Computed values

CuGaGeTe4 in #82; r2SCAN meta-GGA; formation energy per atom: -0.23 eV/atom
TbCoGa4Ge in P4/mmm; r2SCAN meta-GGA; formation energy per atom: -0.41 eV/atom